First-principles data

[r2SCAN meta-GGA] PdPtPI in P3m1: density = 9.479 g/cm^3, mean nearest-neighbour (NN) spacing = 2.595 angstrom, cell parameter a = 3.652 angstrom, lattice parameter c = 6.966 angstrom, average of the 6 shortest interatomic distances from the P site = 2.484 angstrom